Compound, Space group, System, Functional, Remark, Result
SiCl2 on the (111) surface of molybdenum, -, -, detailed balance with unit sticking on optB88-vdW//rev-vdW-DF2, "the same calculation in rev-vdW-DF2 missed its lab check on binding energies; some starts fell apart, so it may be short-lived", log10 k_des (s⁻¹) at 200 °C -18.6; log10 k_des (s⁻¹) at 300 °C -12.4; log10 k_des (s⁻¹) at 400 °C -8.2
reaction Hacac* → acac* + H* on Ru/Si-terminated CsCl-type RuSi(110), -, "Hacac: acetylacetone (enol), acac: acetylacetonate", rev-vdW-DF2, not checked against measurements, ΔE_rxn (species adsorbed separately) -0.11 eV
reaction [Sn(HO2)(OH)3(H2O)2](aq) ⇌ [Sn(HO2)(OH)4(H2O)]⁻(aq) + H⁺(aq), -, "ligand, in any protonation state: peroxide", PBE0-D3(BJ)/SMD//B3LYP-D4 with no outer waters and a literature proton hydration energy, the same calculation in ωB97M-V/SMD missed its lab check; the method's mean absolute error on like measurements is 4.1 log units, acidity constant pK_a at 25 °C 5.8
interstitial H in amorphous Ga-Zn oxide (Ga:Zn = 1:1), -, mean over sites, DD-PBE0, a learned potential made the glass; not checked against measurements, "Em,min for one proton hop to another O, q = +1 0.77 eV"
(115)[1-10] symmetric tilt grain boundary in C11b WSi2, -, -, r²SCAN, not checked against measurements, grain boundary energy 2.174 J/m^2; interfacial excess volume per unit area 0.29 Å
W_4 cluster supported on a MoTe2 monolayer, -, "lowest-energy isomer identified, without surface reaction", rev-vdW-DF2, the same calculation in r2SCAN+rVV10 missed its lab check; rests on an intact structure that is metastable against reacting with the surface, per-atom energy with the bulk metal as zero 3.70 eV; energy released per atom on forming the adsorbed cluster from free gas-phase atoms (positive if exothermic) 5.04 eV; dissociation energy into adsorbed 2-atom and 2-atom clusters 5.74 eV
process BiH(g) + e⁻ → Bi⁺(g) + H(g) + 2e⁻, -, -, CCSD(T)//ωB97X-D3(BJ), not checked against measurements; an atom's spin-orbit lowering may be too small, minimum energy thermochemically required for the reaction at 0 K 9.42 eV
"In-Ga-Zn oxide (amorphous, 1:3:6 metal atomic ratio)", -, "Zn atom (bonded to 4 O; 3.85 Å from the defect) at an O vacancy holding two H (charge 0; as two H on metals; the missing O was bonded to 1 In, 1 Ga and 1 Zn; nearest metals Ga at 2.2 Å, Zn at 2.2 Å, In at 2.3 Å, Zn at 3.3 Å and Zn at 3.5 Å)", HSE06 on r2SCAN geometries, such values missed their lab check; a learned potential made the glass, ⁶⁷Zn quadrupolar coupling constant C_Q 24.5 MHz
α-cristobalite SiO2(101) with 4.9 Q³ silanols/nm², -, "O atom (in C2H7HfO2; bonded to C and Hf; accepting an H bond from O; one of 2 alike) of the adsorbed product of the step O-Hf(OMe)3* → O-HfH(OMe)2* + H2C=O (earlier: Hf(OMe)4 monomer binds at O-H and loses OMe as MeOH), adsorption density 0.61 nm⁻²", r2SCAN+rVV10, the product may have lower forms, d(O–C) 1.43 Å; d(O–Hf) 2.01 Å; H···A contact length of the accepted hydrogen bond (D = O) 1.73 Å; height above the topmost non-hydrogen atom of the adsorbate-free surface 1.3 Å
zinc-blende SiGe, -, "Rh substitutional on Si, an ordered alloy, charge -1, atom: Ge with 1 Rh at 2.36 Å and 3 Si at 2.42 to 2.43 Å, 2.4 Å from the defect", r2SCAN ΔSCF, "such values missed their lab check; metastable, as the same atoms form a lower defect; one k-point can split like atoms by about 0.3 eV", Ge 2p XPS chemical shift relative to the defect-free host -0.45 eV; initial-state contribution to the Ge 2p core-level shift relative to the perfect crystal -0.40 eV; final-state term of the Ge 2p CLS (referenced to the defect-free bulk) -0.05 eV
gas-phase fragmentation of the BH2(CO)⁻ anion to H⁻ and neutral BH(CO), -, -, ωB97M-V//ωB97X-D3(BJ), not checked against measurements, dissociation energy D_0 4.18 eV
amorphous Al2O3 surface bearing 7.2 OH groups per nm², -, "reaction O-H* + SiMe2(NMe2)2 → O-SiMe2(NMe2)* + HNMe2 (SiMe2(NMe2)2 = bis(dimethylamino)dimethylsilane), lateral cell area: 1.11 nm²", optB88-vdW//r2SCAN+rVV10, not checked against measurements; one patch of a glass that a learned potential made; the gaseous product is hardly bound there; the slab has a lower form, E(adsorbed products) − E(separated reactants) -0.84 eV
B-Ta2O5, C2/c, As on Ta's site, DD-RSH-CAM, -, (0/+1) charge transition level above the VBM 1.82 eV; (0/+1) charge transition level below the CBM 3.83 eV; (−2/0) charge transition level above the VBM 3.66 eV; (−2/0) charge transition level below the CBM 1.99 eV
gaseous ZnBr2, -, -, PBE0-D3(BJ), -, "μ 0.00 D; ε_HOMO -8.56 eV; calculated E_gap (HOMO-LUMO) 6.74 eV; zero-point vibrational energy 4.8 kJ mol⁻¹; entropy at 298 K and standard pressure 295 J/(mol K); strongest infrared absorption peak, harmonic wavenumber 406 cm-1"
Cl substituting for Co at the Σ9 (221)[1-10] symmetric tilt grain boundary in fluorite CoSi2, -, A = 1.27 nm² per solute, r²SCAN, not checked against measurements, "Rice-Wang change in cleavage work per impurity atom (negative when embrittling), impurity at its minimum-energy site on either cleaved surface -4.33 eV; W_sep(segregated) − W_sep(clean), solute at the lowest-energy site on either fracture surface -0.55 J/m^2; free-surface segregation energy ΔE_seg^FS in CoSi2, relative to the solute on a substitutional bulk site, for the most stable site on either fracture surface (negative = segregation favored) -4.47 eV"
amorphous InGaZnO4 of low density (5.53 g/cm³), -, "O atom (bonded to 3 Ga; 2.83 Å from the defect) at an O vacancy (charge 0; the missing O was bonded to 1 In, 1 Ga and 1 Zn; nearest metals Zn at 2.2 Å, In at 2.2 Å, Ga at 2.6 Å, Zn at 3.2 Å and Zn at 3.3 Å)", LAK on r2SCAN geometries, "such values missed their lab check; a learned potential made the glass; it may ionize in a larger cell; the sign means little, as η is near 1", C_Q (e²qQ/h) of ¹⁷O -3.35 MHz
SiO2/Si(110) stack (structure 2), -, Si atom (bonded to 4 O at 1.61 to 1.65 Å; 4.7 Å from the defect's centre; 4.1 Å into the amorphous SiO2 from the interface) at a Si dangling bond (backed by three O) (charge 0; spin moment 1 μB; 3.5 Å into the amorphous SiO2 from the interface) in a stack, r2SCAN ΔSCF on HSE06 geometries, atoms' shifts narrowly missed their lab check; one small model of the interface; the mean of any spin-split line; the frozen core made Si's shifts 12% too large in test molecules; includes this model's interface dipole, Si 2p core-level shift relative to the mean binding energy inside defect-free Si 4.31 eV
interstitial F in a stack of amorphous HfO2 between W(110) electrodes with 6.2 more O per nm², -, "2.2 Å from the electrode's outer plane at interface 1, 8.8×10¹³ per cm²", r²SCAN, one site in one model; not checked against measurements, "ΔEf at the gate-electrode Fermi level, F2 molecules as reference -4.18 eV"
"Ga-doped m-ZrO2 (P21/c), 12.5 cat% Ga, with 3.12% compensating O vacancies", -, "εxx = εyy = 0% referred to the polar phase's (001) plane, this phase's own lowest-energy orientation, one SQS realization, Zr28Ga4O62", r2SCAN+rVV10, -, average Bader charge of Ga 2.01 e; average Bader charge of Zr 2.67 e; average Bader charge of O -1.34 e
adsorbate-free Rh(111), -, "O atom (in CHO2; bonded to C, and to Rh of the surface) of reacted HCOOH (split into CHO2 (on Rh) and H (on Rh)), adsorption density 1.01 nm⁻²", r2SCAN ΔSCF on r2SCAN+rVV10 geometries, other products may be lower, O 1s core-level binding energy relative to EF (calibrated against one experimental peak) 530.94 eV
isolated neutral Ca–Br atom pair, -, "collision: head-on, energy: CM frame, electronic state: lowest found", scalar-relativistic CCSD(T), not checked against measurements, minimum internuclear distance at a collision energy of 1000 eV 0.541 Å
HfI4 + Si(NH2)4 → Hf(NH2)I3 + SiI(NH2)3 transition state (gas phase), -, singlet path; second reactant: a molecular model of an amino group; surface modeled: silicon nitride, ωB97X-D3(BJ), "another of the model's groups binds in the highest saddle, which may lie too low", length of the forming Si–I bond 3.62 Å; Si–I Mayer bond order (forming bond) 0.11
gaseous TaHCl2⁺, -, "doublet, cation of: dichlorohydridotantalum", ωB97X-D3(BJ), -, ZPE correction 0.245 eV
"Cu adatom on CuAl(11-1) (C2/m, Al termination)", -, "reconstructed within the 1×1 surface cell to the lowest energy found, bulk cell angle β = 125°", r²SCAN, this method missed its lab check on pure metals' adatoms; its lowest form is Cu on Al's site plus Al adatom; a lower form of the defect may exist; this form of the face wouldn't be stable in equilibrium; the path runs obliquely to this direction, "migration barrier along [1-10] 0.67 eV; activation energy for diffusion along [1-10] (formation + migration), stoichiometric crystal at 300 °C 1.17 eV; migration barrier along [1-10] relative to the lowest metastable state on the path 0.53 eV; migration barrier across [1-10] 0.67 eV; total activation energy of diffusion (E_form + E_mig), direction perpendicular to [1-10], stoichiometric crystal at 300 °C 1.17 eV; migration barrier across [1-10] relative to the lowest metastable state on the path 0.53 eV"